DFT results

Within VASP (PBEsol, Makov-Payne), V_O3 (threefold site) adjacent to Sr in HfO2 with Δμ(O) = −1 eV is found to have an adiabatic detrapping energy of the first captured electron of 0.977 eV, a relaxation energy for the first trapped electron of 0.970 eV and a binding energy E_b of 1.79 eV.